Within r2SCAN+rVV10, Zr3Ru4Bi [P4/mmm, #123] is found to have a volume of 17 Å³ per atom.
Within DFT-r2SCAN, V4Ni12Cu3Ga [P21/m, #11] is found to have a volume of 11 Å³ per atom.
Within DFT-r2SCAN, La2FePd6 [Fm-3m, #225] is found to have a volume of 19 Å³ per atom.
Na4In2Te3 [R-3m, #166] was studied in r2SCAN+rVV10, where its volume equals 31 Å³ per atom.
Ga2SiO4 [Pna21] was studied in DFT-r2SCAN, where its volume equals 15 Å³ per atom.
Within DFT-PBEsol, TiTa11WSi3B14 [Pmmn, #59] is found to have a volume of 11 Å³ per atom.
Within DFT-r2SCAN, Ge31As12 [R32, #155] is found to have a volume of 27 Å³ per atom.
CrZr2VN4 [R-3m] was studied in DFT-r2SCAN, where its volume equals 11 Å³ per atom.
Within DFT-r2SCAN, EuCuSnGe24Si32P5 [P1, #1] is found to have a volume of 21 Å³ per atom.
Within DFT-HSE06, KCu2PS4 [P3221] is found to have a volume of 20 Å³ per atom.
Within r2SCAN+rVV10, cation-ordered wurtzite Zn3WN4 is found to have a volume of 12 Å³ per atom.
Within DFT-r2SCAN, CsSc4Se6 [C2/m] is found to have a volume of 26 Å³ per atom.
Within r2SCAN+rVV10, Ti2Co2SnTe [P-4m2] is found to have a volume of 17 Å³ per atom.
CaCu2SiS4 [I-42m] was studied in r2SCAN+rVV10, where its volume equals 19 Å³ per atom.
BiSe2 [C2/m, #12] was studied in r2SCAN+rVV10, where its volume equals 28 Å³ per atom.
Zr2GeO2S [P4/nmm, #129] was studied in DFT-r2SCAN, where its volume equals 15 Å³ per atom.